Simulation summary

We ran r2SCAN+rVV10 on the reaction RuCpEt(CO)2 → Ru(C5H5)Et(CO)* + CO* (RuCpEt(CO)2 = dicarbonyl(cyclopentadienyl)(ethyl)ruthenium) at a full inhibitor layer of butanethiol (bound by BuSH → C4H9S* + ½ H2; 5.6 per nm²), less one molecule per cell, on pristine TiN(100) (1.78 nm² cell) (remark: not checked against measurements; the inhibitors move aside, over an unknown barrier; the reference layer relaxed to a lower form) and found that its ΔE_rxn (separated reactants → adsorbed products) is 1.72 eV.